Q: What does HSE give for CsNaCdS2 (I-4m2)?
A: The single-crystal elastic constant C13 is 10.50 GPa, the single-crystal elastic constant C33 is 32.22 GPa, the single-crystal elastic constant C44 is 5.09 GPa, the ν (Hill average) is 0.290, the longitudinal sound velocity vl (polycrystalline) is 3.054 km s⁻¹ and the transverse elastic wave velocity in the polycrystal is 1.660 km s⁻¹.

Task: estimate the HSE result for tetragonal Sc2Ga (I4/mmm).
Answer: single-crystal elastic constant C13 60.12 GPa, single-crystal elastic constant C33 110.4 GPa, single-crystal elastic constant C44 72.12 GPa, ν (Hill average) 0.234, longitudinal sound velocity vl (polycrystalline) 5.647 km s⁻¹ and transverse elastic wave velocity in the polycrystal 3.328 km s⁻¹

Task: estimate the GGA-PBEsol result for rhombohedral ZnBi2SnO6 (R3).
Answer: single-crystal elastic constant C13 50.41 GPa, single-crystal elastic constant C33 125.8 GPa, single-crystal elastic constant C44 29.72 GPa, ν (Hill average) 0.367, longitudinal sound velocity vl (polycrystalline) 4.018 km s⁻¹ and transverse elastic wave velocity in the polycrystal 1.842 km s⁻¹

Q: What does GGA-PBEsol give for tetragonal Ti2ZnGa (P4/mmm)?
A: The single-crystal elastic constant C13 is 111.5 GPa, the single-crystal elastic constant C33 is 168.2 GPa, the single-crystal elastic constant C44 is 116.4 GPa, the ν (Hill average) is 0.299, the longitudinal sound velocity vl (polycrystalline) is 5.665 km s⁻¹ and the transverse elastic wave velocity in the polycrystal is 3.034 km s⁻¹.

Q: What does GGA-PBEsol give for tetragonal KLi2PS4 (I-42m)?
A: The single-crystal elastic constant C13 is 19.34 GPa, the single-crystal elastic constant C33 is 37.48 GPa, the single-crystal elastic constant C44 is 16.74 GPa, the ν (Hill average) is 0.267, the longitudinal sound velocity vl (polycrystalline) is 5.049 km s⁻¹ and the transverse elastic wave velocity in the polycrystal is 2.847 km s⁻¹.

Q: What does HSE give for hexagonal Mo2GaC (P-6m2)?
A: The single-crystal elastic constant C13 is 129.5 GPa, the single-crystal elastic constant C33 is 444.8 GPa, the single-crystal elastic constant C44 is 189.0 GPa, the ν (Hill average) is 0.242, the longitudinal sound velocity vl (polycrystalline) is 7.052 km s⁻¹ and the transverse elastic wave velocity in the polycrystal is 4.114 km s⁻¹.

Task: estimate the GGA-PBEsol result for tetragonal SrFeGe (P4/nmm) (remark: not the ground state).
Answer: single-crystal elastic constant C13 24.68 GPa, single-crystal elastic constant C33 31.02 GPa, single-crystal elastic constant C44 19.85 GPa, highest spin moment of any atom 1.496 μB, ν (Hill average) 0.240 and longitudinal sound velocity vl (polycrystalline) 3.412 km s⁻¹

Task: estimate the rev-vdW-DF2 result for trigonal ZnGeS2 (P3m1).
Answer: single-crystal elastic constant C13 33.63 GPa, single-crystal elastic constant C33 80.88 GPa, single-crystal elastic constant C44 26.78 GPa and ν (Hill average) 0.283

Q: What does LDA give for tetragonal Li2HgI4 (P-42m)?
A: The single-crystal elastic constant C13 is 15.52 GPa, the single-crystal elastic constant C33 is 23.29 GPa, the single-crystal elastic constant C44 is 9.24 GPa, the ν (Hill average) is 0.340, the longitudinal sound velocity vl (polycrystalline) is 2.214 km s⁻¹ and the transverse elastic wave velocity in the polycrystal is 1.090 km s⁻¹.

Q: What does GGA-PBEsol give for tetragonal BeInAlSe4 (I-4)?
A: The single-crystal elastic constant C13 is 35.94 GPa, the single-crystal elastic constant C33 is 66.22 GPa, the single-crystal elastic constant C44 is 35.81 GPa, the ν (Hill average) is 0.262, the longitudinal sound velocity vl (polycrystalline) is 4.083 km s⁻¹ and the transverse elastic wave velocity in the polycrystal is 2.319 km s⁻¹.

Task: estimate the GGA-PBEsol result for rhombohedral BaAg2Al (R-3m).
Answer: single-crystal elastic constant C13 22.41 GPa, single-crystal elastic constant C33 66.86 GPa, single-crystal elastic constant C44 11.01 GPa, polarization-averaged intraband plasma energy 5.096 eV, bare in-plane plasma frequency ωp,ab 5.974 eV and c-axis Drude plasma frequency 2.553 eV

Q: What does vdW-DF give for rhombohedral GaAuBi2 (R3m)?
A: The single-crystal elastic constant C13 is 30.05 GPa, the single-crystal elastic constant C33 is 49.73 GPa, the single-crystal elastic constant C44 is 2.51 GPa, the ν (Hill average) is 0.443, the longitudinal sound velocity vl (polycrystalline) is 2.219 km s⁻¹ and the transverse elastic wave velocity in the polycrystal is 0.712 km s⁻¹.

Q: What does GGA-PBEsol give for rhombohedral ordered Mg0.4Cd0.2Zn0.4Se (R3m)?
A: The single-crystal elastic constant C13 is 35.95 GPa, the single-crystal elastic constant C33 is 94.12 GPa, the single-crystal elastic constant C44 is 15.13 GPa, the ν (Hill average) is 0.345, the longitudinal sound velocity vl (polycrystalline) is 4.153 km s⁻¹ and the transverse elastic wave velocity in the polycrystal is 2.019 km s⁻¹.

Q: What does HSE06+D3(BJ) give for Ga4Se3S (P63mc)?
A: The single-crystal elastic constant C13 is 12.82 GPa, the single-crystal elastic constant C33 is 47.16 GPa, the single-crystal elastic constant C44 is 12.71 GPa and the ν (Hill average) is 0.241.

Q: What does HSE give for tetragonal Co2FeZn (P4/mmm) (remark: doubtful: it relaxed to a cell whose proportions differ from the given one's by over 8%)?
A: The single-crystal elastic constant C13 is 109.7 GPa, the single-crystal elastic constant C33 is 204.5 GPa, the single-crystal elastic constant C44 is 123.5 GPa, the highest spin moment of any atom is 3.416 μB, the ν (Hill average) is 0.306 and the longitudinal sound velocity vl (polycrystalline) is 5.057 km s⁻¹.

Task: estimate the GGA-PBEsol result for In2Al5P7 (I-4m2).
Answer: single-crystal elastic constant C13 62.59 GPa, single-crystal elastic constant C33 115.0 GPa, single-crystal elastic constant C44 53.22 GPa, ν (Hill average) 0.283, empirically estimated Vickers hardness 6.193 GPa and longitudinal sound velocity vl (polycrystalline) 6.542 km s⁻¹

Task: estimate the GGA-PBEsol result for tetragonal BaCdAsH (P4/nmm).
Answer: single-crystal elastic constant C13 29.33 GPa, single-crystal elastic constant C33 37.81 GPa, single-crystal elastic constant C44 32.12 GPa, ν (Hill average) 0.239, longitudinal sound velocity vl (polycrystalline) 3.476 km s⁻¹ and transverse elastic wave velocity in the polycrystal 2.036 km s⁻¹

Q: What does LDA give for Cs2Sn2O3 (R-3m)?
A: The single-crystal elastic constant C13 is 5.82 GPa, the single-crystal elastic constant C33 is 44.25 GPa, the single-crystal elastic constant C44 is 11.67 GPa, the ν (Hill average) is 0.221, the longitudinal sound velocity vl (polycrystalline) is 3.275 km s⁻¹ and the transverse elastic wave velocity in the polycrystal is 1.959 km s⁻¹.

Task: estimate the GGA-PBEsol result for trigonal ordered Cd0.375Zn0.625S (P3m1).
Answer: single-crystal elastic constant C13 46.59 GPa, single-crystal elastic constant C33 130.6 GPa, single-crystal elastic constant C44 21.44 GPa, ν (Hill average) 0.336, longitudinal sound velocity vl (polycrystalline) 4.805 km s⁻¹ and transverse elastic wave velocity in the polycrystal 2.387 km s⁻¹

Q: What does LDA give for hexagonal ScCd2 (P6/mmm)?
A: The single-crystal elastic constant C13 is 46.58 GPa, the single-crystal elastic constant C33 is 112.6 GPa, the single-crystal elastic constant C44 is 32.06 GPa, the ν (Hill average) is 0.284, the longitudinal sound velocity vl (polycrystalline) is 4.285 km s⁻¹ and the transverse elastic wave velocity in the polycrystal is 2.353 km s⁻¹.

Task: estimate the GGA-PBEsol result for tetragonal ordered Cs0.5Rb0.5LiTe (P4mm).
Answer: single-crystal elastic constant C13 12.00 GPa, single-crystal elastic constant C33 25.85 GPa, single-crystal elastic constant C44 7.19 GPa, ν (Hill average) 0.263, longitudinal sound velocity vl (polycrystalline) 2.760 km s⁻¹ and transverse elastic wave velocity in the polycrystal 1.565 km s⁻¹

Q: What does BEEF-vdW give for tetragonal ordered KAl0.5In0.5Te2 (I-42m)?
A: The single-crystal elastic constant C13 is 7.88 GPa, the single-crystal elastic constant C33 is 52.85 GPa, the single-crystal elastic constant C44 is 9.77 GPa, the ν (Hill average) is 0.249, the longitudinal sound velocity vl (polycrystalline) is 2.771 km s⁻¹ and the transverse elastic wave velocity in the polycrystal is 1.602 km s⁻¹.

Q: What does GGA-PBEsol give for tetragonal FePt4Ni4 (I4/mmm)?
A: The single-crystal elastic constant C13 is 200.0 GPa, the single-crystal elastic constant C33 is 340.7 GPa, the single-crystal elastic constant C44 is 146.0 GPa, the highest spin moment of any atom is 3.006 μB, the ν (Hill average) is 0.315 and the longitudinal sound velocity vl (polycrystalline) is 4.984 km s⁻¹.

Task: estimate the GGA-PBEsol result for hexagonal Mo2ZnC (P-6m2).
Answer: single-crystal elastic constant C13 113.0 GPa, single-crystal elastic constant C33 384.2 GPa, single-crystal elastic constant C44 133.8 GPa, polarization-averaged intraband plasma energy 3.600 eV, bare in-plane plasma frequency ωp,ab 4.030 eV and c-axis Drude plasma frequency 2.528 eV